r²SCAN predicts that Al₃Sr₄Ge (space group Pmm2) has a formation energy from the elements of -0.36 eV/atom.

r²SCAN predicts that Sc₄Ge₂Sb (space group I-42d) has a 5s orbital population per Sb atom (occupied states) of 1.6, a DOS-weighted average of E − E_F over occupied Sb 5s states of -10.09 eV, a 5p orbital population per Sb atom (occupied states) of 4.0 and a DOS-weighted average of E − E_F over occupied Sb 5p states of -3.28 eV.

r2SCAN+rVV10 gives RhGeTe4 (space group C2/m) (remark: metallic, and in good metals electrons carry most of the heat) a Pugh's ratio B/G of 2.41, a longitudinal speed of sound of 3.41 km/s, a shear wave velocity of 1.76 km/s, an average sound velocity of 1.97 km/s, a Θ_D of 200 K and a theoretical minimum κ_L of 0.45 W m⁻¹ K⁻¹.

r²SCAN gives Sn₂Pd₂La₃ (space group Pbcm) a principal EFG component V_zz at the Pd site of 19.3 ×10²¹ V/m², a η_Q(Pd) of 0.08, a magnitude of C_Q(Pd) of 308 MHz and a highest Pd NQR frequency of 92.3 MHz.

r²SCAN gives the 193Ir Mössbauer spectrum of Ga₃IrBa (space group P-1) an Ir isomer shift relative to Ir metal of 0.14 mm/s.

HSE gives MoGdSr₂O₆ (space group P2₁/c) a size of the largest magnetic moment inside any gadolinium atomic sphere of 6.85 μ_B and a size of the largest magnetic moment inside any molybdenum atomic sphere of 0.51 μ_B.

r²SCAN predicts that Ga₃Ba₂Te₆O₁₆F₅ (space group P4/mbm) has an energy separation ΔE to the next valence band of 0.00 eV.

r²SCAN predicts that ScLiNa₂F₆ (space group P2₁/c) has a hole effective mass at 13° from the c* axis of 7.4 m0, a b-axis hole mass m_h,b of 18 m0 and a m* of holes at 13° from the a-axis of 26 m0.

r²SCAN predicts that LaCo2Ga (space group Pmma) has a 5d orbital population per La atom (occupied states) of 2.3, a DOS-weighted average of E − E_F over occupied La 5d states of -2.38 eV, a 4f orbital population per La atom (occupied states) of 0.2, a DOS-weighted average of E − E_F over occupied La 4f states of -1.50 eV, a 3d orbital population per Co atom (occupied states) of 7.7 and a DOS-weighted average of E − E_F over occupied Co 3d states of -2.59 eV.

r2SCAN+rVV10 predicts that Rb7ZrP4 (space group Pmn21) has a N_4d(E_F) of Zr in states/(eV·Zr atom) of 0.043 and a N_3p(E_F) of P in states/(eV·P atom) of 2.16.

HSE predicts that CuPdRh (space group P4/nmm) has a computed band gap of 0.00 eV.

r²SCAN gives K5Cd3F12 (space group P-62m) a formation energy from the elements of -2.62 eV/atom.

r2SCAN+rVV10 predicts that C₆H₅IO (space group P2₁2₁2₁) has an average Bader volume of C of 10.9 Å³, an average Bader volume of H of 5.7 Å³, an average Bader volume of O of 15.6 Å³ and an average Bader volume of I of 46.8 Å³.

r²SCAN gives GaRuLa (space group P4/nmm) a CIE L* of 78, a CIELAB a* of -2, a b* of 5 and a CIELAB chroma of 5.

r²SCAN predicts that FeLu₆Sb₂ (space group P-62m) has a position of the reflectivity dip of 420 nm and a reflectance R(λ_dip) of 40 %.

r²SCAN predicts that Ir₂Rh₃Ba₂B₄ (space group Fmmm) has an elastic modulus c11 of 354 GPa, an elastic modulus c12 of 85.3 GPa, an elastic modulus c13 of 90.4 GPa, an elastic modulus c22 of 208 GPa, an elastic modulus c23 of 103 GPa and an elastic modulus c33 of 339 GPa.

r²SCAN predicts that Sr2PtZn3 (space group Fmmm) has an average Bader volume of Sr of 19.9 Å³, an average Bader volume of Pt of 33.3 Å³ and an average Bader volume of Zn of 23.9 Å³.

r²SCAN gives HfCuAg (space group P4/nmm) a CIE L* of 78, a CIELAB a* of -2, a b* of 4 and a CIELAB chroma of 5.

r2SCAN+rVV10 predicts that C₂H₅IN₆PbS (space group P2₁/c) has a 5p orbital population per I atom (occupied states) of 5.5 and a normalized first moment of the occupied I 5p projected density of states about the VBM of -1.40 eV.

r²SCAN gives Nd₂CaS₂F₄ (space group I4/mmm) a formation energy from the elements of -3.66 eV/atom.

r2SCAN+rVV10 gives Ba3Ge2As4 (space group C2/c) an average Bader volume of Ba of 29.3 Å³, an average Bader volume of Ge of 20.1 Å³ and an average Bader volume of As of 38.0 Å³.

r2SCAN+rVV10 gives OsHCl₆ (space group P-1) a computed band gap of 0.81 eV.

r2SCAN+rVV10 gives Cs₂CeCl₆ (dicesium cerium hexachloride) (space group Fm-3m) a m*_DOS (electrons) of 40 m0, a N_C (300 K) of 6.3e+21 cm⁻³, a ΔE to next CB of 0.20 eV, a hole effective mass m_p* of 2.5 m0, a m_dh* of 9.6 m0 and a 300 K effective density of valence-band states N_V of 7.5e+20 cm⁻³.

r²SCAN gives Ir₂La₂Si (space group C2/c) a position of the reflectivity dip of 490 nm and a reflectance R(λ_dip) of 46 %.